First-principles data

r²SCAN+rVV10 gives GaCl3 adsorbed on α-cristobalite SiO2(101) with 2.4 OSiMe3 and 2.4 OH per nm² (coverage 0.61 per nm², intact) (remark: distant slab atoms move, so it may depend on the cell's size; one of several forms of this termination) a shortest bond from adsorbate Ga to surface O of 2.02 Å, a shortest hydrogen bond (O-H···Cl, from the surface's H to the acceptor) of 2.54 Å and a largest change in Ga-Cl bond length on adsorption of 0.049 Å.